Simulation summary

## CuAl0.107B0.893Se2 (space group I-42d), randomly substituted solid solution
r2SCAN results
mixing enthalpy ΔH_mix: 12.6 meV per atom
alloy interaction parameter: 0.528 eV per shared site
crystal density: 5.59 g/cm3
volume in excess of the Vegard's law prediction: 0.0 %